HSE06 run on Ga1 N1, interstitial molybdenum atom (Mo_{i}), charge +3, spin 3/2, about Cs symmetry finished: net spin magnetization summed over all Ga sites = 0.18 electrons, net spin magnetization summed over all Mo sites = 2.12 electrons, net spin magnetization summed over all N sites = 0.70 electrons